First-principles data

We ran r2SCAN on CaCu4Al2 (I4/mmm, tetragonal) (remark: metallic, and in good metals electrons carry most of the heat) and found that its electronic thermal conductivity by Wiedemann Franz at 300 K is 78 W/(m K), its bulk over shear modulus is 2.03, its longitudinal sound speed is 5.53 km/s, its transverse sound speed is 3.02 km/s, its mean sound speed is 3.36 km/s, its Debye temperature is 407 K and its minimum lattice thermal conductivity is 1.1 W/(m K).
When Sr2Pt3O9 (I23) is calculated with r2SCAN, the calculated band gap is 0.00 eV.